Simulation summary

formula  system  theory  remark  energy of the final state relative to the neutral dangling bond alone and NH3 in the gas [eV]
near-interface Si dangling bond backed by three O, SiO2 on Si0.75Ge0.25(001) strained to Si  3.6 Å into the amorphous SiO2 from interface 2, total charge 0, reaction: Si• + NH3 → Si-NH2 + H  r2SCAN meta-GGA  one path at one site in one model; the bonds that change differ from those named; an end point may not be fully relaxed; the products have a lower arrangement; not checked against measurements  -0.21